Computed values

At the r2SCAN+rVV10 level, the point defect Be_Al (next to 4 As) in Al₄PAs₃ [P-4m2, No. 115] (1 in 16) (remark: doubtful: it includes the strain energy of another functional's geometry) shows a substitution energy of 1.54 eV.
At the GGA-PBEsol level, the point defect Sc_Hf in Hf₂MnPd₉ [P4/mmm, No. 123] (1 in 4) shows a substitution energy of 0.23 eV.
According to r2SCAN+SOC, the point defect As_Ge (site 4 of 6) in Ge₃Si [P2₁/m, No. 11] (1 in 24) has a substitution energy of 0.52 eV.
At the r²SCAN level, Pb substituting for Bi in In4BiTe2 [I41/amd] (1 in 4) (remark: doubtful) shows a substitution energy of 0.15 eV.
At the HSE level, the point defect Ti_Nb in Ta₂NbSb [P4₂/mmc, No. 131] (1 in 8) (remark: doubtful: it includes the strain energy of another functional's geometry) shows a substitution energy of 0.11 eV.
At the rVV10 level, the point defect As_S (site 2 of 4) in SnBi₄S₇ [P-3m1, No. 164] (1 in 21) (remark: doubtful) shows a substitution energy of 1.42 eV.
At the r²SCAN level, the point defect Cd_Ag in BaScAgS₂Se [Cmcm, No. 63] (1 in 6) (remark: doubtful) shows a substitution energy of 0.43 eV.
According to rVV10, the point defect Zr_Hf in Hf₂PSe₂ [R-3m, No. 166] (1 in 14) has a substitution energy of -0.23 eV.
At the r²SCAN level, the point defect Zr_Ce in CeCoGe₃ [I4mm, No. 107] (1 in 5) shows a substitution energy of 1.74 eV.
According to GGA-PBEsol, the point defect Sb_Pb (site 2 of 4) in Pb₈STe₇ [P-1, No. 2] (1 in 16) has a substitution energy of 1.16 eV.
According to SG4, the point defect C_N (next to 4 Hf, 1 Nb and 1 W) in HfNb₂WN₂ [P4mm, No. 99] (1 in 8) (remark: doubtful: it includes the strain energy of another functional's geometry) has a substitution energy of 1.57 eV.
At the GGA-PBEsol level, Cd substituting for V in AgNi2VS4 [P-42m] (1 in 4) shows a substitution energy of 4.42 eV.
At the DFT-LDA level, the point defect I_Cl in a sheet of HfS₂Cl₂ (1 in 12) (remark: doubtful: it includes the strain energy of another functional's geometry) shows a substitution energy of 1.05 eV.
According to HSE, the point defect Sr_Ba in Ba₂IrPt₃Ge₄ [P-4m2, No. 115] (1 in 8) has a substitution energy of -0.35 eV.
According to r²SCAN, the point defect Al_Zn (site 4 of 6) in MgZn₃S₂Se₂ [P3m1, No. 156] (1 in 18) (remark: doubtful) has a substitution energy of 1.11 eV.
At the HSE level, the point defect Sn_Sc in La₂ScTaO₇ [Imma, No. 74] (1 in 4) (remark: doubtful: it includes the strain energy of another functional's geometry) shows a substitution energy of 7.30 eV.
According to DFT-LDA, the point defect Br_Se (site 3 of 5) in NbMo₃S₃Se₅ [Cm, No. 8] (1 in 10) (remark: doubtful: it includes the strain energy of another functional's geometry) has a substitution energy of 0.22 eV.
At the r2SCAN+rVV10 level, the point defect Na_Nb (site 2 of 2) in NbSe₂ (niobium diselenide) [P6₃/mmc, No. 194] (1 in 12) (remark: doubtful: it includes the strain energy of another functional's geometry) shows a substitution energy of 2.69 eV.
At the PET-OMat-S (machine-learned potential) level, As substituting for Te (next to 2 Hg and 2 Zn) in Hg2Zn2SeTe3 [P-4m2] (1 in 12) shows a substitution energy of 0.73 eV.
According to rMS-RPBEl, the point defect Si_C (site 1 of 2) in C (carbon) [R-3m, No. 166] (1 in 64) (remark: doubtful: it includes the strain energy of another functional's geometry) has a substitution energy of 3.97 eV.
According to PET-OMat-S (machine-learned potential), Zr substituting for Ti in TiGaAl [I41/amd] (1 in 8) has a substitution energy of -0.12 eV.
At the HSE level, Nb substituting for Ti (site 2 of 2) in Ti2MoAl5 [P4/mmm] (1 in 8) shows a substitution energy of 0.33 eV.
According to r²SCAN, the point defect Zn_In in Zr₅InPb₃ [P6₃/mcm, No. 193] (1 in 4) has a substitution energy of -0.24 eV.
According to HSE, the point defect Hf_Ta in TaRu₃Al₂ [P4/mmm, No. 123] (1 in 4) has a substitution energy of 0.01 eV.
According to HSE, the point defect As_Al in B1 aluminum nitride (1 in 27) (remark: doubtful: it includes the strain energy of another functional's geometry) has a substitution energy of 7.14 eV.
At the SOGGA level, the point defect Y_Sc in Sc₃IrO₆ [R-3, No. 148] (1 in 12) (remark: doubtful: it includes the strain energy of another functional's geometry) shows a substitution energy of 0.04 eV.
According to GGA-PBEsol, O substituting for F in PdPbF6 [R-3] (1 in 24) has a substitution energy of 2.77 eV.
According to HSE, Ta substituting for Hf in HfIrRhSn [I-4m2] (1 in 8) has a substitution energy of 1.61 eV.
According to r2SCAN+SOC, the point defect Ta_Sc (next to 2 In, 2 Mg and 8 Sc) in MgSc₆In [P4/mmm, No. 123] (1 in 24) has a substitution energy of 0.74 eV.
At the PET-OMat-S (machine-learned potential) level, the point defect Zr_Ti in TiV₃In₂C₂ [P3m1, No. 156] (1 in 4) shows a substitution energy of 0.36 eV.
At the vdW-DF2 level, the point defect Ta_Hf in HfZr₄Zn₅ [P4/mmm, No. 123] (1 in 4) (remark: doubtful: it includes the strain energy of another functional's geometry) shows a substitution energy of 0.93 eV.
According to HSE, S substituting for O (site 1 of 3) in Ca2AlTaO6 [P21/c] (1 in 24) has a substitution energy of 4.80 eV.